We ran r2SCAN ΔSCF on r2SCAN+rVV10 geometries on a surface Ge atom (bonded to H and 2 Ge, and to In of the adsorbate; 0.2 Å above the adsorbate-free surface's top heavy atom) beside reacted InMe3 (split into C2H6In (on Ge) and CH3 (on Ge)) on 2×1-reconstructed Ge(100) slab with both atoms of every dimer singly H-terminated (θ = 0.78 nm⁻²) (remark: its lab check passed, but had no case like this; a 3p hole stands in for the 3d one; other products may be lower) and found that its Ge 3d5/2 BE (vs. E_vac of the adsorbate-free surface, one-point calibration to experiment) is 33.58 eV, its germanium 3d5/2 core-electron binding energy shift (ΔCEBE) from the same level in the substrate is -0.07 eV, its initial-state contribution to the substrate-referenced germanium 3d5/2 binding-energy shift is -0.32 eV and its Ge 3d5/2 XPS shift due to final-state effects, measured from the substrate's own peak is 0.25 eV. We ran PBEsol ΔSCF on r2SCAN+rVV10 geometries on a surface Ge atom (bonded to 3 Si, and to C of the adsorbate; 2.0 Å below the adsorbate-free surface's top heavy atom) beside reacted GaMe3 (split into C2H6ClGa (with Cl from the slab, on Cl) and CH3 (on Ge)) on Si0.5Ge0.5(100)-2×1 with 1 ML of Cl (one on every dimer atom) (θ = 0.82 nm⁻²) (remark: its lab check passed, but had no case like this; one random arrangement of the alloy; a 3p hole stands in for the 3d one; other products may be lower) and found that its Ge 3d5/2 BE (vs. E_vac of the adsorbate-free surface, one-point calibration to experiment) is 35.02 eV and its germanium 3d5/2 core-electron binding energy shift (ΔCEBE) from the same level in the substrate is 0.05 eV. We ran PBEsol ΔSCF on r2SCAN+rVV10 geometries on a Ge atom (bonded to 4 Cl, and to 2 O of the surface) of intact adsorbed GeCl4 on HfO2 (amorphous, 6.7 surface OH per nm²) (θ = 0.84 nm⁻²) (remark: its lab check passed, but had no case like this; one small patch, and a learned potential made the glass; a 3p hole stands in for the 3d one; at best metastable, as a reacted form is lower) and found that its Ge 3d5/2 BE (vs. E_vac of the adsorbate-free surface, one-point calibration to experiment) is 36.29 eV.